{"compound": "Zr2ZnPd8Ag", "space_group": "Cm", "system": "closely spaced impurity pair", "method": "MACE-MPA-0 (machine-learned potential)", "remark": "doubtful: the result may have an error that comes from the set-up or the analysis", "defect–defect interaction energy (negative if attractive) [eV]": -0.393}
{"compound": "ZnIn6P5As2", "space_group": "C2", "system": "closely spaced impurity pair", "method": "r²SCAN", "remark": "doubtful", "defect–defect interaction energy (negative if attractive) [eV]": 0.121}
{"compound": "Y7LuAsP3Te4", "space_group": "C2", "system": "middle pair", "method": "HSE", "remark": "doubtful: it includes the strain energy of another functional's geometry", "defect–defect interaction energy (negative if attractive) [eV]": -0.005}
{"compound": "BaAl4SeS6", "space_group": "Pm", "system": "closely spaced impurity pair", "method": "r2SCAN-L", "remark": "doubtful: it includes the strain energy of another functional's geometry", "defect–defect interaction energy (negative if attractive) [eV]": 0.011}